Computed values

Within DFT (r2SCAN), LuNbO4 [P2/c] (+1.5% biaxial strain in the (001) plane, other dimensions held) is found to have a ⟨d_NN⟩ of 1.971 Å, a shortest O nearest-neighbour distance of 1.866 Å and a longest O–neighbour distance in the first coordination sphere of 1.973 Å.

rhombohedral TaNbCN [R3m, #160] (biaxially strained by -1% in the (0001) plane) was studied in MACE-MPA-0 (machine-learned potential), where its strain energy E_s equals 2.874 meV atom⁻¹ and its avg. in-plane stress (+ = tension) equals -4.218 GPa.

rhombohedral W3CP2 [R32, #155] was studied in DFT (r2SCAN) (remark: without LO-TO splitting), where its highest optical phonon frequency at Γ equals 498 cm^-1.

Cu2ZnSnS4 [I-42m] was studied in DFT (r2SCAN), where its computed energy gap equals 0.33 eV.